Calculated properties

formula & space group & method & vanadium 3d density of states at the Fermi energy per eV per vanadium atom & rhodium 4d density of states at the Fermi energy per eV per rhodium atom & platinum 5d density of states at the Fermi energy per eV per platinum atom \\
\hline
Pt5Rh6V & Cmmm & r²SCAN & 0.60 & 1.17 & 0.72 \\